Simulation summary

As measured, SnPt (P63/mmc) has a = 4.111, c = 5.446 Å (niggliite) and a density of 13.18 g/cm³ (niggliite, nickeline group). We ran PBEsol on NiAs-type SnPt and found that its cell length a is 4.125 Å, its c-axis lattice parameter is 5.441 Å, its theoretical density is 13.00 g/cc, its average nearest-neighbor distance is 2.731 Å, its shortest Sn nearest-neighbour distance is 2.743 Å and its maximum first-shell bond length around tin is 2.743 Å.
We ran PBEsol on ordered BaZr0.5Ti0.5O3 (space group P4/mmm) and found that its cell length a is 5.756 Å, its c-axis lattice parameter is 4.103 Å, its theoretical density is 6.227 g/cc, its average nearest-neighbor distance is 2.178 Å, its shortest Ti nearest-neighbour distance is 1.975 Å and its maximum first-shell bond length around titanium is 2.051 Å.
We ran r2SCAN on In6N5P (space group P3m1) and found that its cell length a is 3.634 Å, its c-axis lattice parameter is 17.90 Å, its theoretical density is 6.407 g/cc and its average nearest-neighbor distance is 2.197 Å.
When ordered In0.25Ga0.25Al0.5As0.75Sb0.25 (space group P2_1) is calculated with PBEsol, the cell length a is 5.890 Å, the lattice constant b is 5.880 Å, the c-axis lattice parameter is 11.76 Å, the theoretical density is 4.769 g/cc, the average nearest-neighbor distance is 2.504 Å and the ∠(a, c) of the conventional cell is 90.23 degrees.